DFT results

Formula & Symmetry & Case & Method & Remark & Result \\
\hline
Ba$_{3}$SnCl$_{2}$ & - & (010) surface slab, about 10 Å thick (on the ordered crystal's own axes) & r²SCAN & - & density of states within about 0.2 eV of the Fermi level 0.277 states/eV per atom \\
CuO & P4$_{2}$/mmc, tetragonal & point defect Pb$_{Cu}$, 12.5% Pb & GGA-PBEsol & - & density of states within about 0.4 eV of the Fermi level 0.528 states/eV per atom \\
TiNb$_{3}$S$_{8}$ & P$\bar{3}$m1, trigonal & - & optPBE-vdW & - & formation energy -1.26 eV per atom \\
RuCu3Al8 & Pm-3m & Si substituting for Al, 1 in 32 & r2SCAN+rVV10 & - & substitution energy 0.12 eV \\
Ga$_{3}$AlAs$_{2}$Sb$_{2}$ & P1, triclinic & point defect Sn$_{Ga}$ (site 2 of 3), 1 in 12 & GGA-PBEsol & - & substitution energy 0.92 eV \\
Na$_{3}$Sr$_{3}$La$_{3}$O$_{2}$F$_{16}$ & P1, triclinic & middle pair & GGA-PBEsol & - & net spin moment of the cell 2 μB; largest spin moment on one atom 0.876 μB; interaction energy of the pair (negative for attraction) -0.005 eV \\
A15 Mo3Ge & Pm-3n & - & OFR2 & - & density of states within about 0.4 eV of the Fermi level 0.506 states/eV per atom \\
Cu$_{4}$Co$_{2}$SiGeO$_{10}$ & Cm, monoclinic & - & MS-PBEl & doubtful: it includes the strain energy of another functional's geometry & energy of mixing from Cu2CoSiO5 and Cu2CoGeO5 in the C2/m structure -28.59 meV/atom \\
Ta7Mo & I4/mmm & - & SevenNet-0 (machine-learned potential) & - & lowest optical phonon at the zone centre (negative if imaginary) 67.66 cm⁻¹ \\
CaO$_{2}$ & Pna2$_{1}$, orthorhombic & (1 0 0) surface plane, 10.5 Å film & HSE & - & ionization energy 5.09 eV \\
TiCoSn & P6$_{3}$/mmc, hexagonal & - & GGA-PBEsol & without LO-TO splitting & highest zone-center phonon 308 cm⁻¹ \\
Nb6WAl & Pm-3 & - & r2SCAN+SOC & - & density of states within about 0.4 eV of the Fermi level 0.801 states/eV per atom \\